Compound; Symmetry; Theory; Result
Ir7Pt; R-3m; r2SCAN+rVV10; "width of the hyperbolic range of photon energy 0.00 eV; chroma C* 0.0; lightness L* 89; redness a* 0.00; yellowness b* 0.0; least plasma energy over polarisations 7.22 eV"
HfNbSn; I4/mmm; r2SCAN+rVV10; "width of the hyperbolic range of photon energy 0.00 eV; chroma C* 4; lightness L* 78; redness a* -1; yellowness b* 4; least plasma energy over polarisations 3.61 eV"
Tb4PdGa12; #229; r²SCAN; "width of the hyperbolic range of photon energy 0.00 eV; chroma C* 2; lightness L* 83; redness a* 0.00; yellowness b* -2; least plasma energy over polarisations 3.66 eV"
ordered Zr0.5Ti0.5Te2; #10; r2SCAN+rVV10; "width of the hyperbolic range of photon energy 0.00 eV; chroma C* 8; lightness L* 63; redness a* 8; yellowness b* -3; least plasma energy over polarisations 1.61 eV"
Fe4Ni; #69; r²SCAN; "width of the hyperbolic range of photon energy 0.00 eV; chroma C* 2; lightness L* 79; redness a* 0.00; yellowness b* 2; least plasma energy over polarisations 6.26 eV"
RuCu2Ga7; #128; r²SCAN; "width of the hyperbolic range of photon energy 0.00 eV; chroma C* 3; lightness L* 81; redness a* -2; yellowness b* -2; least plasma energy over polarisations 2.70 eV"
CsAu2Sn2; C2/m; r²SCAN; "width of the hyperbolic range of photon energy 0.12 eV; chroma C* 3.7; lightness L* 70; redness a* -3; yellowness b* -2; least plasma energy over polarisations 1.44 eV"
Ti5Mn7; #164; r²SCAN; "width of the hyperbolic range of photon energy 0.00 eV; chroma C* 3; lightness L* 79; redness a* 1; yellowness b* 3; least plasma energy over polarisations 2.30 eV"
β-Nb2N; #162; r2SCAN+rVV10; "width of the hyperbolic range of photon energy 0.00 eV; chroma C* 2; lightness L* 79; redness a* 1; yellowness b* 2; least plasma energy over polarisations 3.58 eV"
Co3NiSi8; Pm-3m; r²SCAN; "width of the hyperbolic range of photon energy 0.00 eV; chroma C* 12; lightness L* 61; redness a* -2; yellowness b* -12; least plasma energy over polarisations 5.96 eV"
Ti3CSe; Cmcm; r²SCAN; "width of the hyperbolic range of photon energy 0.00 eV; chroma C* 7; lightness L* 76; redness a* 3; yellowness b* 6; least plasma energy over polarisations 1.99 eV"
Zr4SiC3; Cmcm; r²SCAN; "width of the hyperbolic range of photon energy 0.00 eV; chroma C* 8; lightness L* 75.2; redness a* -1; yellowness b* 8; least plasma energy over polarisations 1.41 eV"
full-Heusler Ni2MnAl; -; r²SCAN; "width of the hyperbolic range of photon energy 0.00 eV; chroma C* 6; lightness L* 73.3; redness a* -4; yellowness b* 4; least plasma energy over polarisations 6.84 eV"
HfNi2Si3; #139; r²SCAN; "width of the hyperbolic range of photon energy 0.00 eV; chroma C* 4; lightness L* 77; redness a* 0.00; yellowness b* 4; least plasma energy over polarisations 2.39 eV"
ScTiN; #26; r²SCAN; "width of the hyperbolic range of photon energy 0.00 eV; chroma C* 2; lightness L* 74; redness a* -1; yellowness b* 2; least plasma energy over polarisations 0.76 eV"
Y12MgNi6; #204; r²SCAN; "width of the hyperbolic range of photon energy 0.00 eV; chroma C* 3; lightness L* 78; redness a* -1; yellowness b* -3; least plasma energy over polarisations 1.43 eV"
YZr3Ir2; #26; r²SCAN; "width of the hyperbolic range of photon energy 0.00 eV; chroma C* 4; lightness L* 74; redness a* 1; yellowness b* 4; least plasma energy over polarisations 2.40 eV"
Th5CSb3; #193; r²SCAN; "width of the hyperbolic range of photon energy 0.00 eV; least plasma energy over polarisations 2.13 eV; ratio of the second-greatest to the greatest of the three principal plasma energies 0.50; transmittance of daylight through a film 200 nm thick 0.00 %; plasmonic quality −ε1/ε2 at 555 nm 0.00"
HfCoGa5; #123; r²SCAN; "width of the hyperbolic range of photon energy 0.00 eV; chroma C* 5; lightness L* 74.7; redness a* 4; yellowness b* -3; least plasma energy over polarisations 3.29 eV"
MnCuAl2; #139; r²SCAN; "width of the hyperbolic range of photon energy 0.00 eV; chroma C* 3; lightness L* 81.9; redness a* -3; yellowness b* 0.0; least plasma energy over polarisations 2.71 eV"
Nb4W5; #139; r²SCAN; "width of the hyperbolic range of photon energy 0.00 eV; chroma C* 3; lightness L* 79.9; redness a* 2; yellowness b* 2; least plasma energy over polarisations 6.45 eV"
La3SbSe2; #71; r²SCAN; "width of the hyperbolic range of photon energy 0.00 eV; chroma C* 1; lightness L* 56; redness a* -1; yellowness b* 0.0; least plasma energy over polarisations 4.16 eV"
MoRuBe; #62; r2SCAN+rVV10; "width of the hyperbolic range of photon energy 0.00 eV; chroma C* 2; lightness L* 84; redness a* 0.00; yellowness b* -2; least plasma energy over polarisations 2.13 eV"
Nb2CuAl3; R-3m; r2SCAN+rVV10; "width of the hyperbolic range of photon energy 0.00 eV; chroma C* 3; lightness L* 77; redness a* 2; yellowness b* -2; least plasma energy over polarisations 1.90 eV"